## O vacancy in the vicinity of the a-InGaZn₄O₇/a-Al₂O₃ interface, 0.1 Å into the amorphous Al2O3 from interface 1, total charge +2, reaction: H in the O vacancy + H on a nearby anion → the vacancy + H2
r²SCAN results
remark: one path at one site in one model; an end point may not be fully relaxed; the path dips below its start; not checked against measurements
ΔE = E_final − E_initial: 0.20 eV

## gas-phase reaction Y(nPr)3 → YH(nPr)2 + propene
CCSD(T)//PBE0-D3(BJ) results
remark: not checked against measurements; the saddle lies below the separated products
single-step barrier height in enthalpy at 298 K: 69.4 kJ/mol